First-principles data

We ran optB88-vdW on GaAlBi2 (space group P-4m2) and found that its compression modulus is 36 GPa.